Simulation summary

Hg4MoO5 in P2/c / derived from perturbation theory for the dielectric response (r²SCAN) / birefringence in the layer plane 0.808